| Compound | Symmetry | Case | Functional | Result |
|---|---|---|---|---|
| tetragonal CuRu<sub>2</sub>Ni<sub>2</sub>LiSi<sub>2</sub> | No. 115 | - | r2SCAN | shear elastic modulus 101 GPa; elastic modulus (E) 261 GPa |
| LiLaSb2 | P4/nmm | - | r2SCAN | V/N 26.9 Å³/atom |
| Cu2ZrCl6 | P1 | (01-1) surface | r²SCAN+D4 | surface energy σ 0.11 J m-2 |
| Tl2CN2 | P-1 | (01-1) surface | r²SCAN+rVV10 | ionization potential 4.68 eV |